Computed values

With DFT (PBEsol), we obtain for titanium dioxide (space group I4$_1$/amd) (anatase, (010)[100] shear, remaining stresses relaxed to zero) (remark: not checked against measurements; in r2SCAN an instability sets in before the peak) a critical engineering shear strain at the stress peak of 42 %.
Calculations on a neutral Se atom on Ge's site in clean Ge(001)-2×1 with −3.0% in-plane biaxial strain (slab model with a 1.20 nm² lateral cell) with r2SCAN+rVV10 (remark: this method missed its lab check; includes a rearrangement of the surface; may include the trapping of the dopant's carrier) yield a fourth-layer segregation energy under a dimer row, referenced to the ninth layer, negative if favourable of -1.01 eV.